Calculated properties

At the r²SCAN+rVV10 level, Cd2Cs2Te2Se (space group C2/m) shows an electron occupation of the 5p subshell per tellurium atom of 5.1, an occupied Te 5p band center relative to the valence band maximum of -1.63 eV, an electron occupation of the 4p subshell per selenium atom of 5.3 and an occupied Se 4p band center relative to the valence band maximum of -1.05 eV.
At the r2SCAN meta-GGA level, Ga2V2Nb (space group C2/m) shows a heat of formation of -0.24 eV per atom.
According to r2SCAN meta-GGA, GdMgPd (space group P-62m) has a real part of the dielectric constant at a wavelength of 633 nm of -9.4 and an Im(ε) at 633 nm of 15.
According to r²SCAN+rVV10, C8H12CuN6O6S2 (space group P2_1/c) has an electron occupation of the 2p subshell per nitrogen atom of 2.8, an occupied N 2p band center relative to the valence band maximum of -5.52 eV, an electron occupation of the 1s subshell per hydrogen atom of 0.6, an occupied H 1s band center relative to the valence band maximum of -4.91 eV, an electron occupation of the 3p subshell per sulfur atom of 3.8 and an occupied S 3p band center relative to the valence band maximum of -3.77 eV.
According to r2SCAN meta-GGA, AuPd4Sc5 (space group P4/mmm) has an unscreened plasma energy of the conduction electrons of 6.08 eV, a lowest of the three principal unscreened plasma energies of 5.73 eV, an energy of the lowest-lying plasmon of 10.97 eV, a plasmonic quality factor −ε_1/ε_2 at 633 nm of 0.93, a solar absorptance α_s (opaque) of 37 % and a daylight transmission at 10 nm thickness of 60 %.
At the r2SCAN meta-GGA level, Os2TlLiO8 (space group C2/m) shows a d_NN(Os–O) of 1.73 Å, a d_NN(Li–O) of 2.04 Å and a d_NN(Tl–O) of 2.81 Å.
At the r2SCAN meta-GGA level, AlGaCu4La2 (space group P-3m1) shows a hyperbolic bandwidth of 0.00 eV and an absorptive part ε_2 of the interband dielectric function averaged from 800 to 2500 nm of 35.
According to r2SCAN meta-GGA, NaTlOsF6 (space group P312) has an average volume per atom of 18.3 Å^3/atom.
According to r2SCAN meta-GGA, Al5CuHf (space group P4/mmm) has a Hf-site V_zz of -3.36 ×10²¹ V/m², a Hf quadrupolar asymmetry parameter η_Q of 0.00, a Hf quadrupolar coupling constant C_Q (absolute value) of 274 MHz, a position of the highest-frequency peak in the hafnium NQR spectrum of 58.7 MHz, a Cu-site V_zz of 2.01 ×10²¹ V/m² and a Cu quadrupolar asymmetry parameter η_Q of 0.00.
At the r2SCAN meta-GGA level, InVRu2 (space group P4/mmm) shows a Ru-site V_zz of -0.51 ×10²¹ V/m², a Ru quadrupolar asymmetry parameter η_Q of 0.00, a Ru quadrupolar coupling constant C_Q (absolute value) of 5.67 MHz, a position of the highest-frequency peak in the ruthenium NQR spectrum of 1.70 MHz, a V-site V_zz of 1.31 ×10²¹ V/m² and a V quadrupolar asymmetry parameter η_Q of 0.00.
As measured, Rh3Y (P63/mmc) has a band gap of 0 eV (CeNi3 type, a metal, no gap). At the HSE06 hybrid DFT level, Rh3Y (space group P6_3/mmc) shows a calculated bandgap of 0.00 eV.
According to r²SCAN+rVV10, C7H15NO3 (space group P2_1) has an average volume per atom of 7.5 Å^3/atom.